With r²SCAN+rVV10, we obtain for wurtzite AlN with Zn on 16.7% of the cation sites and Hf on 16.7% of the cation sites ((0001) film at 0% biaxial strain, one quasi-random Al32Zn8Hf8N48 cell) (remark: not checked against measurements) a longitudinal acoustic velocity along c (open circuit) of 7.56 km/s.